transition-state theory on r2SCAN+rVV10 run on OH-terminated amorphous HfO2 (6.7 OH nm⁻²), tetrakis(dimethylamido)hafnium adsorbed on a full inhibitor layer of chlorotrimethylsilane (bound by SiMe3Cl + H* → SiC3H9* + HCl; 2.5 per nm²), 1.19 nm² slab cell, gas phase at 10 Pa (remark: not checked against measurements; one patch of a glass that a learned potential made; with estimated vibrations) finished: log10 of the equilibrium site occupancy (fraction of sites) by the intact molecule at 250 °C, neglecting reactions = -7.4
r2SCAN with half a core hole run on a-InGaZnO4 obtained at a quenching rate of 3 K ps⁻¹, O atom (neighbours Ga at 1.82 Å (which has 4 O), Zn at 1.98 Å (5 O), Zn at 2.03 Å (4 O), In at 2.24 Å (6 O); 2.3 Å from the defect) at an O vacancy (charge +2; the missing O was bonded to 2 Ga and 2 Zn; nearest metals Ga at 2.1 Å, Zn at 2.2 Å, Zn at 2.3 Å, Ga at 2.3 Å and In at 3.4 Å), convolved with a 1 eV broadening function, energies calibrated on the observed peak of ZnO (remark: such values missed their lab check; a learned potential made the glass) finished: photon energy at which the O K-edge absorption cross section first reaches 0.25 Mb = 531.91 eV, absorption-weighted mean photon energy ⟨E⟩ at the O K edge from 528 to 548 eV = 539.42 eV, O K-edge NEXAFS peak position (1st of 2) = 534.8 eV, E_peak (O K-edge XAS, 2nd of 2 peaks) = 541.1 eV
rev-vdW-DF2 run on RhCl(CO)2(ads) on Cl-precovered Rh(111) with an Cl areal density of 6.0 × 10^14 cm⁻², surface cell area 1.01 nm² (remark: an adsorbed state may be short-lived) finished: shortest bond from adsorbate Rh to surface Rh = 2.50 Å, nearest surface Rh distance from adsorbate C = 1.98 Å, internal Rh-C bond length of the adsorbate = 2.00 Å, internal C-O bond length of the adsorbate = 1.17 Å, internal Rh-Cl bond length of the adsorbate = 2.24 Å
r2SCAN on HSE06 geometries run on 4H-SiC (No. 186), complex formed by a C antisite on the Si site and H in an interstitial position (C_Si–H_i), 4H polytype, charge 0, spin 1/2, on the hexagonal site of Si, about Cs symmetry, nucleus: Si with 4 C at 1.88 to 2.00 Å, 3.19 Å from the atom with the most spin (remark: the isotropic part lacks core polarization) finished: isotropic hyperfine constant a(²⁹Si) = -88.5 MHz, ²⁹Si dipolar hyperfine coupling T (A∥ = a_iso + 2T) = -6.35 MHz
ωB97M-V/SMD//B3LYP-D4 with 12 explicit outer waters run on reaction [Zn(C2H7NO)(H2O)4]²⁺ ⇌ [Zn(C2H7NO)(OH)(H2O)]⁺ + 2 H2O + H⁺ in aqueous solution, ligand, in any protonation state: ethanolamine (remark: this method missed its lab check; the method's mean absolute error on like measurements is 1.6 log units) finished: pK_a at 25 °C = 11.9, standard Gibbs free energy of reaction at 25 °C = 67.9 kJ/mol
r2SCAN run on hexagonal La2O3, substitutional Ti on the La site (Ti_La), most favourable atomic arrangement for each defect charge (remark: not checked against measurements) finished: relaxation volume at charge +1, Fermi level at the top of the valence band = -1.0 Å³, relaxation volume for q = +1, EF at the CBM = -0.7 Å³, slope of defect formation energy vs. (001) biaxial tensile strain, charge state +1, Fermi level at VBM = 197 meV/%, ∂E_form/∂ε for [100] uniaxial loading with free lateral relaxation, tensile strain positive, charge +1, Fermi energy at the VBM = 38 meV/%
B3LYP-D4/C-PCM with no outer waters run on [Sc(OH)4(H2O)2]⁻(aq), singlet with a distorted octahedral ligand arrangement finished: shortest Sc–OH bond length = 2.001 Å, Sc–OH bond length (max) = 2.085 Å, d_min(Sc–OH2) = 2.426 Å, longest Sc–OH2 bond length = 2.435 Å
LDA run on Ruddlesden-Popper Sr5Ti4O13, (001) film clamped to the lattice of SrRuO3, space group C2/c (remark: not checked against measurements) finished: E(strained) − E(stress-free) = 9.5 meV per formula unit, average in-plane stress (tensile positive) = 1.2 GPa, biaxial epitaxial strain η (negative = compressive, positive = tensile) = 0.43 %
r2SCAN run on amorphous In-Ga-Zn oxide (In:Ga:Zn = 4:2:3), O atom (bonded to 2 In and 1 Ga; 3.09 Å from the defect) at an O vacancy holding one H (charge -1; as H on metal; the missing O was bonded to 2 In and 1 Ga; nearest metals In at 1.9 Å, In at 2.1 Å, Ga at 2.9 Å, In at 3.1 Å and Ga at 3.2 Å) (remark: such values missed their lab check; a learned potential made the glass; it may ionize in a larger cell; metals trap two of the electrons, and in HSE06 such forms are almost never as stable as charge +1; includes a lasting rearrangement of the glass) finished: ¹⁷O NMR quadrupolar coupling parameter C_Q = 5.23 MHz, EFG asymmetry parameter η = 0.14
ωB97M-V//ωB97X-D3(BJ) run on the gas-phase dissociation AsH2(OSiMe3)⁻ → AsH2⁻ + OSiMe3 (remark: not checked against measurements) finished: E_diss at 0 K = 2.23 eV
r2SCAN-D4//ωB97X-D3(BJ) run on gaseous SbOCl2, name: dichlorooxoantimony (remark: not checked against measurements) finished: ionization energy without geometry relaxation = 10.45 eV, adiabatic ionization energy (AIE) including structural rearrangement of the cation = 9.40 eV, EA (vertical) = 3.51 eV, EA_adiab = 3.99 eV, first VDE of the corresponding monoanion = 4.21 eV
r2SCAN run on cubic Al2Ca (No. 227), Ca antisite on the Al site (Ca_Al) finished: relaxation volume in a 96-site supercell = 23.4 Å³, Bader charge of the Ca antisite atom = 1.06 e
r2SCAN+rVV10 run on 0.25 ML O(hcp)/Ru(0001)-(2×2), C atom (bonded to O and 2 C; one of 2 alike) of intact adsorbed acetylacetone (enol), adsorbate coverage of 0.99 per nm² finished: internuclear distance of the carbon-oxygen bond = 1.27 Å, shortest C–C bond = 1.42 Å, longest C–C bond = 1.49 Å, z coordinate relative to the highest non-hydrogen atom of the slab without adsorbate = 2.0 Å
a collision-limit estimate on r2SCAN-D4//PBE0-D3(BJ) run on gas-phase reaction ScF2 → ScF + F (remark: not checked against measurements; a ground state's spin is unsure) finished: common logarithm of an upper bound on the high-pressure-limit rate constant in s⁻¹ at 200 °C = -55.2, common logarithm of an upper bound on the high-pressure-limit rate constant in s⁻¹ at 300 °C = -42.9, common logarithm of an upper bound on the high-pressure-limit rate constant in s⁻¹ at 400 °C = -34.2
HSE06 run on Ag_Sn defect in a free-standing SnO monolayer (remark: the defect holds the carrier little better than the perfect sheet does; such values missed their lab check) finished: charge-state transition level (-/2-) referenced to the VBM = 4.11 eV, charge-state transition level (-/2-) under the CBM = -0.11 eV, absolute (-1/-2) transition level (vacuum level = 0) = -1.99 eV
harmonic transition-state theory on RPBE//rev-vdW-DF2 run on dissociation of Mo(NH3)(CO)2* into Mo(CO)2* and NH3* on Mo/N-terminated β-Mo2N(001) (remark: the surface itself rearranges; the program warned about an electronic state) finished: common logarithm of the rate constant of the back reaction in s⁻¹ per site, at 300 °C and unit coverages = 4.9